When trigonal Cs₃Sc₇S₁₂ (space group P31m, No. 157) is calculated with r2SCAN+rVV10, the magnetic moment per atom is 0.0 Bohr magnetons per atom.
We ran r2SCANh on wurtz-stannite Ag₂CdGeS₄ and found that its magnetic moment per atom is 0.0 Bohr magnetons per atom.
When Al36IrB11N48 (space group P1) is calculated with r2SCAN meta-GGA, the magnetic moment per atom is 0.0 Bohr magnetons per atom.
When rhombohedral LiHoS₂ (space group R3̄m, No. 166) is calculated with r2SCAN meta-GGA (remark: 4f moments left out), the magnetic moment per atom is 0.0 Bohr magnetons per atom.
We ran r2SCAN+rVV10 on SiOS3 (space group P31) and found that its magnetic moment per atom is 0.0 Bohr magnetons per atom.
When rhombohedral Lu₂Ti₂O₅Se₂ (space group R3m, No. 160) is calculated with r2SCAN meta-GGA, the magnetic moment per atom is 0.0 Bohr magnetons per atom.
When hexagonal La₃Mg₃Ni₂Cu (space group P6̄2m, No. 189) is calculated with r2SCAN meta-GGA, the magnetic moment per atom is 0.0 Bohr magnetons per atom.
We ran r2SCAN meta-GGA on Sr3Ga2O6 (space group I4/mmm) and found that its magnetic moment per atom is 0.0 Bohr magnetons per atom.
We ran r2SCAN meta-GGA on rhombohedral Hf₃Pb₂C₂ (space group R3̄m, No. 166) and found that its magnetic moment per atom is 0.0 Bohr magnetons per atom.
We ran r2SCAN+rVV10 on tetragonal PbTiSnO₆ (space group P4₂nm, No. 102) and found that its magnetic moment per atom is 0.0 Bohr magnetons per atom.
When tetragonal Cr₂SiB₂ (space group P4̄m2, No. 115) is calculated with r2SCAN meta-GGA, the magnetic moment per atom is 0.0 Bohr magnetons per atom.
When orthorhombic Li₂CuI₃ (space group Cmc2₁, No. 36) is calculated with HSE06 hybrid DFT, the magnetic moment per atom is 0.0 Bohr magnetons per atom.